DFT results

| Compound | Symmetry | System | Theory | Remark | Result |
|---|---|---|---|---|---|
| electron-impact cracking of CH2OH gas to HOCH⁺ + H + 2e⁻ | - | parent molecule: hydroxymethyl radical | ωB97M-V//ωB97X-D3(BJ) | not checked against measurements | thermochemical reaction threshold ΔE(0 K) 12.30 eV |
| a-GaZnO (Ga:Zn = 1:2) | - | Zn atom (bonded to 4 O; 3.72 Å from the defect) at an O vacancy (charge +2; the missing O was bonded to 4 Zn; nearest metals Zn at 2.2 Å, Zn at 2.6 Å, Zn at 3.0 Å, Ga at 3.1 Å and Zn at 3.2 Å) | DFT-r2SCAN | such values missed their lab check; a learned potential made the glass | C_Q(⁶⁷Zn) 14.9 MHz; quadrupolar asymmetry 0.39 |
| InGaZnO4 in the amorphous phase | - | O vacancy (charge +1; the missing O was bonded to 1 Ga and 2 Zn; nearest metals Ga at 1.7 Å, Zn at 2.1 Å, Zn at 2.4 Å, Ga at 3.2 Å and Ga at 3.4 Å) | DFT-r2SCAN | not checked against measurements; a learned potential made the glass; it may ionize in a larger cell; this form is never the stable one in HSE06 | In, Ga and H hyperfine-induced ESR width (SD of the full spectrum about its centre) 87.7 mT; standard deviation of the full EPR spectrum due to In, Ga and H hyperfine splittings excluding the largest-contributing nucleus 33.0 mT; normalized participation ratio of the spin density (~170-atom cell) 0.038 |
| wurtzite GaN | - | stress-free | r²SCAN+rVV10 | - | ε_⊥^S (static, E ⊥ c) 9.54; ε_∥(0) for E ∥ c at fixed strain 10.54 |
| a 2-atom Ir cluster on bare Si0.5Ge0.5(100), with buckled dimers (p(2×2)) | - | lowest form found, including any reaction with the surface | HSE06+D3(BJ)//r²SCAN+rVV10 | the same calculation in r2SCAN+rVV10 missed its lab check; an atom lies within the surface; may include a change of the surface itself; it reacts with the surface, and a lower structure may well be missing; the program warned about an electronic state | average adatom–adatom binding energy per atom of the cluster, isolated-adatom reference (positive = attractive) 0.45 eV |
| splitting of CH2C(CH)O* into co-products CH2CO* and CH* on the (111) face of iridium | - | - | harmonic transition-state theory on optB88-vdW//rev-vdW-DF2 | the same calculation in rev-vdW-DF2 missed its lab check on barriers | log10 of the rate constant of the forward reaction in s⁻¹ at 200 °C 8.3; log10 of the rate constant of the forward reaction in s⁻¹ at 300 °C 9.1; log10 of the rate constant of the forward reaction in s⁻¹ at 400 °C 9.7; log10 of the reverse rate constant in s⁻¹ at 300 °C, per site at unit coverages 3.5 |
| the gas-phase abstraction AlCl3 + SiH3 → AlCl2 + SiH3Cl | - | - | ωB97M-V//ωB97X-D3(BJ) | - | enthalpy change from reactants to products at 298 K 27.7 kJ mol⁻¹; reaction free energy ΔG at 100 °C and 1 bar 23.9 kJ mol⁻¹; reaction free energy ΔG at 200 °C and 1 bar 23.0 kJ mol⁻¹; reaction free energy ΔG at 300 °C and 1 bar 22.2 kJ mol⁻¹; reaction free energy ΔG at 400 °C and 1 bar 21.4 kJ mol⁻¹ |
| atomic O adsorbed on fluorinated α-Al2O3(0001), with 15.3 bridging F per nm² | - | coverage 0.73 per nm² | rev-vdW-DF2//r²SCAN+rVV10 | not checked against measurements; at best metastable, as a reacted form is lower in r2SCAN+rVV10 | energy of adsorption, negative when adsorption is favorable -0.08 eV; adsorption energy per half O2 molecule consumed, free O2 as reference 3.00 eV |
| a Ti vacancy in a stack of amorphous HfO2 and amorphous SiO2 between TiN(001) electrodes with 1.7 more O per nm² | - | in the electrode's outer plane at interface 1 (with the amorphous HfO2), at a site bonded to 5 N + 1 O, 8.6×10¹³ per cm² | LAK | one site in one model; only its sign was checked against measurements | electron Schottky barrier shift (positive if the effective work function rises) 0.30 eV |
| TiCl4 adsorbed on hydroxylated bixbyite In2O3(111), with 3.4 bridging OH per nm² | - | coverage 0.56 per nm², intact | r²SCAN+rVV10 | a bond of the surface opens | surface preparation energy (distortion to the adsorption geometry) 4.18 eV; adsorbate preparation energy 2.60 eV; interaction term of the adsorption energy, with adsorbate and surface in their deformed geometries -9.56 eV; adsorption energy contribution from nonlocal vdW correlation -0.55 eV; ΔZPE_ads 0.03 eV; maximum harmonic frequency of the adsorbate 917 cm^-1 |
| (2×1) Ge(100) with one hydrogen atom chemisorbed on each atom of the surface dimers | - | etch step (*Ge)2(*GeH)GeH + H2O(g) + H2O(g) → (*Ge)(*GeH)GeH(OH) + *GeH + H2O(g) (H2O breaking the Ge-Ge back bond, with a second H2O as the proton's relay), 1.28 nm² surface cell | transition-state theory on rev-vdW-DF2//r²SCAN+rVV10 | r2SCAN+rVV10 missed its lab check on barriers | log₁₀ of the surface reaction rate constant k (s⁻¹) from the adsorbed state at 25 °C -17.2; log₁₀ of the surface reaction rate constant k (s⁻¹) from the adsorbed state at 250 °C -5.6; log₁₀ of the surface reaction rate constant k (s⁻¹) from the adsorbed state at 600 °C 0.4 |
| 4H-SiC | P63mc | W on Si's site, 4H polytype, charge +1, spin 1/2, on the quasi-cubic site of Si, about Cs symmetry, nucleus: C with 3 Si at 1.89 to 1.91 Å and 1 W at 2.01 Å, 2.01 Å from the atom with the most spin | PBEsol on HSE06 geometries | - | A_iso(¹³C) -12.2 MHz; dipolar ¹³C hyperfine coupling constant T (A∥ = a_iso + 2T) 1.69 MHz; net spin within the atom's Voronoi cell 0.033 electrons |
| elementary step Ir(CH3C(O)CHC(CH2)O)* ⟶ Ir* + CH3C(O)CHC(CH2)O* on Al/Ir-terminated IrAl(110) | - | - | rev-vdW-DF2 | this method missed its lab check; an earlier saddle may be higher; the saddle is mainly another motion than the bond's breaking | activation energy (E_a) relative to the adsorbed reactant state 1.25 eV |
| single Cu adatom on 1 ML pseudomorphic Pd/Ru(0001) | - | - | transition-state theory on RPBE with r²SCAN+rVV10's prefactor | not checked against measurements; the added element's arrangement is assumed; only a scale, as the barrier is under 3 kT | single-path hopping rate in the most favorable direction at 100 °C 1.7e+11 s⁻¹; single-path hopping rate in the most favorable direction at 250 °C 3.4e+11 s⁻¹; single-path hopping rate in the most favorable direction at 400 °C 5.1e+11 s⁻¹ |
| a-InGaZnO (In:Ga:Zn = 1:3:2) | - | In atom (bonded to 6 O; to 5 O without the defect; 3.59 Å from the defect) at an O vacancy (charge +2; the missing O was bonded to 2 In, 1 Ga and 1 Zn; nearest metals In at 2.1 Å, Ga at 2.2 Å, Zn at 2.5 Å, Zn at 3.6 Å and In at 3.6 Å) | LAK on r²SCAN geometries | such values missed their lab check, which had only other elements; a learned potential made the glass | C_Q (e²qQ/h) of ¹¹⁵In -299 MHz |
| surface-bound Mo(C6H6)2 on silicon-terminated tetragonal MoSi2(112) | - | - | rev-vdW-DF2 | - | ΔE_ZPE upon adsorption 0.07 eV; net Bader charge of the adsorbate 0.36 e; adsorption-induced work function change at a coverage of one adsorbate per 1.65 nm² -1.38 eV; maximum harmonic vibrational wavenumber of the adsorbate 3100 cm^-1 |
| the aqueous cleavage of the Si-O bond of Si(OH)3-OSi(OH)3 (a cluster model of SiO2) by HF with acetic acid | - | 3 further explicit waters, etchant at 1 mol/L, its parts already together, associative path | PBE0-D3(BJ)/SMD//B3LYP-D4 | this method missed its lab check | relative Gibbs energy of the pre-reactive complex (25 °C, separated reactants as zero) 0.3 kJ mol⁻¹; free energy of the Si–F bond-forming transition state TS1 relative to the isolated reactants at 25 °C 48.6 kJ mol⁻¹; relative free energy ΔG of the adduct IM1 at 25 °C (separated reactants taken as zero) 25.4 kJ mol⁻¹; Gibbs free energy change from the isolated reactants to the second transition state (hydrogen transfer) at 25 °C 34.6 kJ mol⁻¹; second-intermediate free energy referenced to the free reactants (adduct, 25 °C) 31.0 kJ mol⁻¹; free energy at 25 °C of the third activated complex (cleavage of the Si-O bond) with the separated reactants taken as zero 40.6 kJ mol⁻¹ |
| wurtzite-type AlN with calcium substituted on 16.7% and hafnium on 16.7% of the cation sites | - | (0001) film, equibiaxial strain +2%, one SQS realization (Al32Ca8Hf8N48), single polarization domain | DFT-PBEsol | not checked against measurements | e33 2.41 C m⁻²; e31 -0.59 C m⁻²; e15 -0.19 C m⁻²; effective thin-film piezoelectric coefficient e31,f -2.15 C m⁻² |
| an N dangling bond (backed by two Si) with added H near the interface of nitrided SiO2 on Si(001) | - | 2.0 Å into the amorphous SiO2 from interface 2 | DFT-HSE06 | one site in one model; a lower structure may be missing; this method missed its lab check | binding energy (positive if bound) relative to interstitial H 5.2 Å into the amorphous SiO2 (Fermi level at the VBM of Si) 3.70 eV; binding energy (positive if bound) relative to interstitial H 5.2 Å into the amorphous SiO2 (Fermi level at mid-gap of Si) 3.70 eV; binding energy (positive if bound) relative to interstitial H 5.2 Å into the amorphous SiO2 (Fermi level at the CBM of Si) 2.86 eV |
| Zr4Al3 | P6/mmm | O in an interstitial position | DFT-r2SCAN | - | relaxation volume in a 189-site supercell 10.7 Å^3; d_min(defect–Zr) 2.04 Å |
| benzaldehyde adsorbed on amorphous SiO2 with 2.1 OSiMe3 and 2.1 OH per nm² | - | undissociated, 0.69 molecules/nm² | r²SCAN+rVV10 | not checked against measurements; one small patch, and a learned potential made the glass; the surface is metastable, as it has a lower form; at best metastable, as a reacted form is lower in r2SCAN+rVV10 | energy of adsorption, negative when adsorption is favorable -0.77 eV |
| a-InZnO (In:Zn = 2:1) | - | O atom (bonded to 4 In; 2.46 Å from the defect) at an O vacancy holding two H (charge +2; as one H on metal and a hydroxyl; the missing O was bonded to 4 In; nearest metals In at 2.1 Å, In at 2.2 Å, In at 2.7 Å, In at 3.1 Å and In at 3.5 Å) | DFT-r2SCAN | not checked against measurements; a learned potential made the glass; without the cell's charged background, about 0.2 eV higher per unit of positive charge; with the core hole its sign may differ | initial-state O 1s core-level shift (CLS) from the mean O binding energy in the defect-free film 0.71 eV; initial-state contribution to the O 1s binding energy shift, referenced to the same atom with no defect present 0.46 eV |
| oxygen interstitial (O_i) in a-In-Ga-Zn-O with In:Ga:Zn = 3:1:1 | - | site that forms a peroxide in charge state 0, with one O bonded to In at 2.19 and 2.24 Å and the other to Zn at 2.05 Å and In at 2.21 and 2.22 Å | HISS | a learned potential made the glass; not checked against measurements, and a related check on crystals missed; a single hole may be bound too weakly; one site in one model | acceptor level (0/-) below E_c 0.67 eV; double acceptor level (-/2-) below E_c 1.40 eV; acceptor level (0/-) above E_v 2.45 eV; double acceptor level (-/2-) above E_v 1.72 eV |
| CH3CH(CH3)CH3(ads) → CH3C(CH3)CH3(ads) + H(ads) on TiN(100) with mixed N/Ti termination | - | - | RPBE//rev-vdW-DF2 | - | transition-state energy relative to the gas-phase reactant 2.25 eV |
| Ba3CrN3 | P6_3/m | after r2SCAN structural relaxation | HSE06 + Boltzmann transport with a constant mean free path | not checked against measurements; the structure isn't fully relaxed | [ρ(B) − ρ(0)]/ρ(0) (orbital, B ⊥ J, mean of three axes, Bλ = 100 T nm) 0.58 %; [ρ(B) − ρ(0)]/ρ(0) (orbital, B ⊥ J, mean of three axes, Bλ = 1000 T nm) 45 %; orbital magnetoresistance with field parallel to current (average of three axes, B times mean free path = 100 T nm) 0.38 %; orbital magnetoresistance with field parallel to current (average of three axes, B times mean free path = 1000 T nm) 24 % |
| H-terminated Si(111) (one H per surface Si) after addition of 2.6 HCl per nm² | - | recoil ejection of Cl from the surface, Cl knocked outward at 0° to the surface normal, no atom higher, 1 Cl-Si bond to the substrate, 1.15 nm² supercell at 0 K | DFT-r2SCAN | this method missed its lab check on differences between elements' cohesive energies | energy to remove a neutral Cl atom to infinity without relaxation 4.43 eV |
| Ta | Im-3m | stretched along [111] with all other stress components relaxed to a constant 4 GPa hydrostatic pressure, stress and strain in excess of their hydrostatic values | DFT-r2SCAN | - | lateral strain ε_lat parallel to [1-10] at 1% axial extension -0.3 %; lateral strain ε_lat parallel to [1-10] at 2.5% axial extension -0.8 %; lateral strain ε_lat parallel to [1-10] at 5% axial extension -1.6 %; lateral strain ε_lat parallel to [1-10] at 7.5% axial extension -2.4 %; lateral strain ε_lat parallel to [1-10] at 8.8% axial extension -2.9 % |
| wurtzite-type AlN with zinc substituted on 8.33% and titanium on 8.33% of the cation sites | - | σ = 0, monodomain, single SQS configuration, Al40Zn4Ti4N48 | r²SCAN+rVV10 | not checked against measurements | e33 1.74 C m⁻²; e31 -0.59 C m⁻²; e15 -0.27 C m⁻²; effective thin-film piezoelectric coefficient e31,f -1.20 C m⁻² |
| a-InGaZnO (In:Ga:Zn = 1:2:1) | - | Ga atom (neighbours O at 1.82, 1.85 and 1.86 Å; H at 1.65 Å; nearest metal Ga at 2.98 Å; 1.65 Å from the defect) at an O vacancy holding one H (charge +1; as H on metal; the missing O was bonded to 1 In and 2 Ga; nearest metals Ga at 1.8 Å, In at 1.9 Å, Ga at 2.2 Å, Ga at 3.6 Å and Ga at 3.7 Å) | HSE06 ΔSCF on r²SCAN geometries | not checked against measurements; a learned potential made the glass; includes a lasting rearrangement of the glass; without the cell's charged background, about 0.2 eV higher per unit of positive charge | Ga 2p core-level shift (CLS) from the mean Ga binding energy in the pristine film 0.00 eV |
| BH2OC(CH3)(CHC(CH3)(O)) adsorbed on the Mo(321) surface | - | - | rev-vdW-DF2 | - | longest O-C bond length in the adsorbate 1.45 Å; longest carbon-carbon bond length in the adsorbate 1.52 Å |
| reaction Al(CH3CH(CH2)CH3)2(N(CH3)2)* → Al(CH3CH(CH2)CH3)2* + N(CH3)2* on Al-terminated γ-TiAl(110) | - | - | harmonic transition-state theory on RPBE//rev-vdW-DF2 | - | log10 of the rate constant of the forward reaction in s⁻¹ at 200 °C 7.5; log10 of the rate constant of the forward reaction in s⁻¹ at 300 °C 8.5; log10 of the rate constant of the forward reaction in s⁻¹ at 400 °C 9.2; log10 of the reverse rate constant in s⁻¹ at 300 °C, per site at unit coverages 7.3; log10 of the reactive sticking probability at 300 °C -9.8 |
| gaseous LuF2 | - | name: lutetium difluoride | CCSD(T)//ωB97X-D3(BJ) | not checked against measurements | IP_vert 6.97 eV; adiabatic ionization potential 6.94 eV; vertical electron affinity 1.44 eV; adiabatic electron affinity 1.53 eV; first VDE of the corresponding monoanion 1.55 eV |